Simulation summary

Within r²SCAN, Ba2 P3 Pd7 Zn1 (I4̄m2, no. 119) is found to have an interband ε2 at 3 eV of 8.5 and an interband ε2 at 5 eV of 5.3.
AuIn6Ge2 (P-62m) was studied in r²SCAN, where its interband ε2 at 0.5 eV equals 127, its interband ε2 at 0.75 eV equals 109, its interband ε2 at 1 eV equals 78, its interband ε2 at 1.25 eV equals 67, its interband ε2 at 1.5 eV equals 56 and its interband ε2 at 2 eV equals 30.
Within r²SCAN, B4 Ru5 Ti2 (Pbam, no. 55) is found to have an interband ε2 at 0.5 eV of 30, an interband ε2 at 0.75 eV of 21, an interband ε2 at 1 eV of 22, an interband ε2 at 1.25 eV of 21, an interband ε2 at 1.5 eV of 19 and an interband ε2 at 2 eV of 23.
Ca2 Ir2 Pt1 (Immm, no. 71) was studied in r²SCAN, where its interband ε2 at 3 eV equals 11 and its interband ε2 at 5 eV equals 7.5.
Hf4MnIn3 (P4/mmm) was studied in r²SCAN, where its interband ε2 at 0.5 eV equals 48, its interband ε2 at 0.75 eV equals 38, its interband ε2 at 1 eV equals 30, its interband ε2 at 1.25 eV equals 27, its interband ε2 at 1.5 eV equals 22 and its interband ε2 at 2 eV equals 16.
Within r²SCAN, La1 Ni1 Os1 (Imma, no. 74) is found to have an interband ε2 at 3 eV of 20 and an interband ε2 at 5 eV of 10.
Within r²SCAN, Ir2 Pt1 Zn3 Zr3 (P6̄2m, no. 189) is found to have an interband ε2 at 0.5 eV of 105, an interband ε2 at 0.75 eV of 52, an interband ε2 at 1 eV of 39, an interband ε2 at 1.25 eV of 24, an interband ε2 at 1.5 eV of 17 and an interband ε2 at 2 eV of 17.
Within r²SCAN, Ba2 Sn1 Zn1 (P2₁/m, no. 11) is found to have an interband ε2 at 3 eV of 8.6 and an interband ε2 at 5 eV of 4.6.
Within r²SCAN, Gd2 Ge2 In1 (P4/mbm, no. 127) is found to have an interband ε2 at 3 eV of 19 and an interband ε2 at 5 eV of 8.1.
Within r²SCAN, Cr3 N1 Rh1 (Pm3̄m, no. 221) is found to have an interband ε2 at 0.5 eV of 77, an interband ε2 at 0.75 eV of 33, an interband ε2 at 1 eV of 32, an interband ε2 at 1.25 eV of 29, an interband ε2 at 1.5 eV of 31 and an interband ε2 at 2 eV of 23.
Within r²SCAN, C2 P1 Sn1 Zr4 (P6̄m2, no. 187) is found to have an interband ε2 at 3 eV of 12 and an interband ε2 at 5 eV of 9.2.
Within r²SCAN, Pt1 Sc1 (Cmcm, no. 63) is found to have an interband ε2 at 3 eV of 12 and an interband ε2 at 5 eV of 11.
Within r²SCAN, YbCu2Si2 (I4/mmm) is found to have an interband ε2 at 0.5 eV of 55, an interband ε2 at 0.75 eV of 69, an interband ε2 at 1 eV of 26, an interband ε2 at 1.25 eV of 16, an interband ε2 at 1.5 eV of 11 and an interband ε2 at 2 eV of 11.
Sc6Pd2In (Immm) was studied in r²SCAN, where its interband ε2 at 0.5 eV equals 67, its interband ε2 at 0.75 eV equals 44, its interband ε2 at 1 eV equals 39, its interband ε2 at 1.25 eV equals 33, its interband ε2 at 1.5 eV equals 27 and its interband ε2 at 2 eV equals 17.
Al1 Mn3 Pd4 (I4/mmm, no. 139) was studied in r²SCAN, where its interband ε2 at 3 eV equals 14 and its interband ε2 at 5 eV equals 5.8.
CrSnO4 (I-4m2) was studied in r2SCAN+U, where its interband ε2 at 3 eV equals 1.2 and its interband ε2 at 5 eV equals 5.1.
Within r²SCAN, Ni8 Sc3 Ti1 (R3m, no. 160) is found to have an interband ε2 at 0.5 eV of 111, an interband ε2 at 0.75 eV of 67, an interband ε2 at 1 eV of 51, an interband ε2 at 1.25 eV of 50, an interband ε2 at 1.5 eV of 48 and an interband ε2 at 2 eV of 20.
Within r²SCAN, PtAs2 (Pnnm) is found to have an interband ε2 at 0.5 eV of 0.46, an interband ε2 at 0.75 eV of 2.1, an interband ε2 at 1 eV of 3.8, an interband ε2 at 1.25 eV of 4.8, an interband ε2 at 1.5 eV of 18 and an interband ε2 at 2 eV of 23.
Within r2SCAN+rVV10, Sc4SnSbTe2 (P2/m) is found to have an interband ε2 at 3 eV of 10 and an interband ε2 at 5 eV of 7.6.
LaPtAl4Ge2 (R-3m) was studied in r²SCAN, where its interband ε2 at 3 eV equals 12 and its interband ε2 at 5 eV equals 11.
Within r²SCAN, NbMnPd6 (P4/mmm) is found to have an interband ε2 at 0.5 eV of 13, an interband ε2 at 0.75 eV of 19, an interband ε2 at 1 eV of 29, an interband ε2 at 1.25 eV of 40, an interband ε2 at 1.5 eV of 43 and an interband ε2 at 2 eV of 39.
Ag1 Ba2 In4 Pt3 (P4̄m2, no. 115) was studied in r²SCAN, where its interband ε2 at 3 eV equals 7.3 and its interband ε2 at 5 eV equals 5.0.
Within r²SCAN, Ga4 Sc1 Y1 (F4̄3m, no. 216) is found to have an interband ε2 at 3 eV of 20 and an interband ε2 at 5 eV of 8.7.
Within r2SCAN+rVV10, Sn3Te (P4/mmm) is found to have an interband ε2 at 3 eV of 8.3 and an interband ε2 at 5 eV of 3.5.